LaAlSiS5 [P21/c] | r2SCAN+rVV10 | net magnetic moment: 0.00 μB/atom